Computed values

formula, space group, functional, result
SmYS2I2, Pmm2, r2SCAN+rVV10, shortest Y–S bond length 2.73 Å; shortest Sm–S bond length 2.75 Å; shortest Y–I bond length 3.04 Å; shortest Sm–I bond length 3.09 Å
C16H13N3O5, P2_1, r2SCAN+rVV10 shifted to the HSE06 gap, refractive index in the long-wavelength limit 1.83; optical dielectric constant 3.35; real part of the complex refractive index at 589 nm 1.91; zero-frequency electronic birefringence Δn(0) 0.304; optical birefringence at 589 nm 0.355; Abbe value 12